DFT results

Crystal & Space group & System & Theory & Result & measured \\
\hline
Hf$_{7}$Ti$_{2}$N$_{8}$Cl$_{2}$ & P$\bar{3}$m1 & ISPIN = 1 & DFT (PBE) & crystal density 10.05 g/cm^3; E$_{coh}$ 6.94 eV/atom; electronic density of states at the Fermi level N(E$_{F}$) 0.37 per eV per atom & - \\
Li$_{2}$Pt(OH)$_{6}$ & P$\bar{3}$1m & - & r2SCAN+rVV10 & crystal density 4.73 g/cm^3; ΔE vs. competing phases 94 meV atom⁻¹; E$_{coh}$ 3.87 eV/atom & - \\
SiB4CP4 & R3m & - & DFT (PBE) & crystal density 2.98 g/cm^3; E$_{coh}$ 5.48 eV/atom; electronic density of states at the Fermi level N(E$_{F}$) 0.03 per eV per atom & - \\
Pt$_{3}$Si & Pnma & - & DFT (r2SCAN) & crystal density 17.16 g/cm^3; ΔE vs. competing phases 72 meV atom⁻¹; E$_{coh}$ 5.96 eV/atom; electronic density of states at the Fermi level N(E$_{F}$) 0.23 per eV per atom & density = 17.19 g/cm³ (β, CFe3 type) \\